Task: estimate the HISS + transition-state theory with a kT/h prefactor result for Si• with Ge, O and Si back bonds near the interface of HfO2/SiO2 on Si0.5Ge0.5(001) coherently strained to Si (0.4 Å into the Si0.5Ge0.5 from interface 4, the lower (001) face of Si0.5Ge0.5 against SiO2, total charge 0, reaction: among the atoms of Si• + HF, a step that breaks Hf-F and forms Si-F) (remark: one path at one site in one model; a more direct path may be much lower; the products have a lower arrangement; not checked against measurements).
Answer: log₁₀ k₋ (k₋ in s⁻¹) at 125 °C 0.3 and log₁₀ k₋ (k₋ in s⁻¹) at 400 °C 5.7